{"formula": "product complex of the gas-phase reaction Hf(CH3O)3Cp + SiF(OH)(OSiH3)2 → Hf(OSiF(OSiH3)2)(CH3O)2Cp + CH3OH", "case": "singlet; second reactant: a molecular model of a silanol beside a fluoride; surface modeled: silica", "xc": "r2SCAN-D4//ωB97X-D3(BJ)", "remark": "not checked against measurements", "enthalpy at 298 K relative to the separated reactants [kJ/mol]": -82.1}
{"formula": "N2O adsorbed on Si(100)-(2×1), with one OH and one H on each dimer, and every OH on the same side of the row", "case": "coverage 0.85 per nm², intact", "xc": "r2SCAN+rVV10", "remark": "at best metastable, as a reacted form is lower in r2SCAN+rVV10", "deformation energy of the surface [eV]": 0.06, "deformation energy of the adsorbate [eV]": 0.00, "interaction energy of the deformed adsorbate and surface [eV]": -0.33, "nonlocal dispersion term of the adsorption energy [eV]": -0.13, "zero-point energy change on adsorption [eV]": 0.02, "highest harmonic wavenumber of the adsorbate [cm-1]": 2362}
{"formula": "Si0.5Ge0.5(100)-(2×1), with one H on each dimer atom", "case": "band of the symmetric Hf-Cl stretch of Cl bonded to Hf (one mode per cell) at the reacting site after the step Si-H* + HfCl4 → Si-HfCl3* + HCl, 1.2 nm² cell", "xc": "rev-vdW-DF2", "remark": "one random arrangement of the alloy; the product may have lower forms", "harmonic wavenumber [cm-1]": 367}
{"formula": "interstitial carbon just below the silicon-terminated (111) surface of CoSi₂", "case": "2.0 C atoms/nm², lowest-energy site within 2.58 Å below the surface", "xc": "rev-vdW-DF2", "vibrational frequency of C in the fixed host (lowest of three modes) [cm⁻¹]": 314, "vibrational frequency of C in the fixed host (middle of three modes) [cm⁻¹]": 540, "vibrational frequency of C in the fixed host (highest of three modes) [cm⁻¹]": 806}
{"formula": "gaseous GaCl(OSiMe3)", "case": "name: chloro(trimethylsiloxo)gallium", "xc": "ωB97M-V//ωB97X-D3(BJ)", "remark": "not checked against measurements", "adiabatic electron affinity [eV]": 2.96}
{"formula": "gaseous Fe(chd)(CO)2⁺", "case": "doublet, cation of: dicarbonyl(1,3-cyclohexadiene)iron", "xc": "ωB97X-D3(BJ)", "shortest Fe-C distance (center to ligand) [Å]": 1.851, "longest Fe-C distance (center to ligand) [Å]": 2.241, "C-Fe-C angle [degrees]": 95, "smallest C-Fe-chd angle [degrees]": 132, "largest C-Fe-chd angle [degrees]": 133}
{"formula": "BAs", "sg": "F4̄3m, no. 216", "case": "sheared along [1̄1̄2] on (111), cell otherwise free to relax", "xc": "r2SCAN", "remark": "on a k-mesh that may miss the band edges", "calculated band gap (at 17.5% shear strain) [eV]": 0.00, "calculated band gap (at 21% shear strain) [eV]": 0.00, "calculated band gap (at 24.5% shear strain) [eV]": 0.00, "calculated band gap (at 25.8% shear strain) [eV]": 0.00, "calculated band gap (at 28% shear strain) [eV]": 0.00, "calculated band gap (at 31.5% shear strain) [eV]": 0.00}
{"formula": "HN(CH₃)₂* dissociation to CH₃NHCH₂* + H* at the (111) surface of nickel", "xc": "optB88-vdW//rev-vdW-DF2", "remark": "not checked against measurements", "reaction energy (each species adsorbed separately) [eV]": 0.14}
{"formula": "the gas-phase dissociation W(CO)4(OH2)⁺ → W(CO)3(OH2) + CO⁺", "xc": "ωB97M-V//ωB97X-D3(BJ)", "remark": "not checked against measurements; far from the other functionals", "dissociation energy at 0 K [eV]": 8.85}
{"formula": "reaction of WCl₅ with Si₂H₆ to form W(SiH₃)Cl₄ and SiH₃Cl in the gas phase", "xc": "r2SCAN-D4//ωB97X-D3(BJ)", "remark": "not checked against measurements; strong spin-orbit coupling is left out", "reaction enthalpy at 298 K [kJ/mol]": -3.2}
{"formula": "m-ZrO₂ (space group P21/c) with substitutional Ga at 6.25% and Sc at 6.25% of cation sites plus charge-compensating vacancies at 3.12% of O sites", "case": "stress-free, Zr₂₈Ga₂Sc₂O₆₂ SQS supercell, one configuration", "xc": "r2SCAN+rVV10", "mean static permittivity (at fixed strain)": 19.6, "lowest principal static permittivity (at fixed strain)": 16.8, "middle principal static permittivity (at fixed strain)": 20.3, "highest principal static permittivity (at fixed strain)": 21.6}
{"formula": "melt-quenched amorphous InGaZnO₄ (quench rate 270 K/ps)", "case": "O atom (bonded to 2 In, 1 Ga and 1 Zn; 2.80 Å from the defect) at an O vacancy holding one H (charge -1; as H on metal; the missing O was bonded to 2 In and 2 Zn; nearest metals Zn at 1.9 Å, In at 2.0 Å, In at 2.5 Å, Zn at 2.8 Å and In at 3.5 Å)", "xc": "HSE06 on r2SCAN geometries", "remark": "such values missed their lab check; a learned potential made the glass; metals trap two of the electrons, and in HSE06 such forms are almost never as stable as charge +1; includes a lasting rearrangement of the glass; the sign means little, as η is near 1", "quadrupole coupling C_Q of ¹⁷O [MHz]": 2.73}